First-principles data

r2SCAN predicts that Ni<sub>4</sub>HoB in P6/mmm, hexagonal has a maximum ρλ over the transport axes of 25.4 ×10⁻¹⁶ Ω m².